Simulation summary

1. barium indium antimonide (Ba11InSb9) in Iba2: r²SCAN+rVV10 mean atomic volume 39.2 Å^3/atom
2. NbV2Ga2 in C2/m: r²SCAN real part of the relative permittivity at 633 nm 3.8, absorptive part ε2 of the complex permittivity for 633 nm light 23
3. Y4ZrPd15 intermetallic in P4/mmm: r²SCAN density of electronic states at εF 0.27 per eV per atom
4. AgV(SO4)2 in C2/m: r²SCAN+U local magnetic moment on V 1.58 μB
5. ZnGaAlS4 in I-4: r²SCAN rigidity modulus 31.5 GPa, modulus of elasticity in tension 78.3 GPa, Poisson's ratio 0.25, volumetric mass density 3.29 g/cm3, bulk modulus B 51.1 GPa, universal elastic anisotropy index 0.97
6. HfV4Mn5 intermetallic in P4/mmm: r²SCAN volume scaling exponent of the magnetic moment 1.61, bulk modulus B 82.7 GPa
7. Zr9Mo4Ru intermetallic in P63/mmc: r²SCAN electric field gradient Vzz at Ru 10.3 ×10²¹ V/m², asymmetry parameter η of the Ru EFG tensor 0.00, magnitude of the Ru quadrupole coupling constant 114 MHz, highest nuclear quadrupole resonance frequency of ruthenium 34.2 MHz
8. thallium rhenium chloride (TlReCl6) in R-3: r²SCAN+rVV10 electric field gradient Vzz at Cl 13.3 ×10²¹ V/m², asymmetry parameter η of the Cl EFG tensor 0.12, magnitude of the Cl quadrupole coupling constant 26.2 MHz, highest nuclear quadrupole resonance frequency of chlorine 13.1 MHz
9. C16H15ClN2OS in P-1: r²SCAN+rVV10 average QTAIM charge of C 0.15 e, average QTAIM charge of H 0.11 e, average QTAIM charge of O -1.21 e, average QTAIM charge of N -1.32 e, average QTAIM charge of S -0.01 e, average QTAIM charge of Cl -0.25 e
10. titanium manganese platinum antimonide (Ti2MnPtSb2) in R3m: r²SCAN bulk modulus K 109 GPa
11. Rb3Fe(PO4)2 in C2/m: r²SCAN+U mh* (19° from c*) 4.1 m_e, m*h,b 5.2 m_e, hole effective mass at 19° from the a axis 10 m_e
12. CsCuZrTe2S in Cmcm: HSE06 theoretical direct band gap 0.44 eV, theoretical Eg^SOC 0.32 eV, theoretical minimum direct band gap with spin-orbit coupling 0.32 eV